Computed values

Within HSE06 on r²SCAN geometries, an O atom (bonded to 2 In and 2 Zn; 2.75 Å from the defect) at an O vacancy holding two H (charge 0; as two H on metals; the missing O was bonded to 3 In and 1 Zn; nearest metals In at 2.1 Å, In at 2.3 Å, Zn at 2.3 Å, In at 2.4 Å and Zn at 2.9 Å) in amorphous InGaZnO4 (remark: such values missed their lab check; a learned potential made the glass; includes a lasting rearrangement of the glass) is found to have a nuclear quadrupole coupling constant C_Q of ¹⁷O of -4.23 MHz.

Within HSE06 on r²SCAN geometries, an O atom (bonded to 2 In and 1 Ga at 1.85 to 2.07 Å) in In-Ga-Zn oxide (amorphous, 3:1:2 metal atomic ratio) (pristine structure from quench run 5) (remark: such values missed their lab check; a learned potential made the glass) is found to have a nuclear quadrupole coupling constant C_Q of ¹⁷O of 4.96 MHz.

An O atom (bonded to 3 In and 1 Zn; 3.29 Å from the defect) at an O vacancy (charge 0; the missing O was bonded to 4 In; nearest metals In at 1.8 Å, In at 2.0 Å, In at 2.8 Å, In at 2.8 Å and In at 3.7 Å) in amorphous In-Zn oxide (In:Zn = 5:1) was studied in LAK on r²SCAN geometries (remark: such values missed their lab check; a learned potential made the glass; the structure isn't a minimum in HSE06; it may ionize in a larger cell; includes a lasting rearrangement of the glass), where its nuclear quadrupole coupling constant C_Q of ¹⁷O equals 3.62 MHz.

An O atom (bonded to 4 In at 2.14 to 2.22 Å) in a-In-Zn-O (cation ratio In:Zn = 2:1) (pristine structure from quench run 1) was studied in HSE06 on r²SCAN geometries (remark: such values missed their lab check; a learned potential made the glass), where its nuclear quadrupole coupling constant C_Q of ¹⁷O equals 2.70 MHz.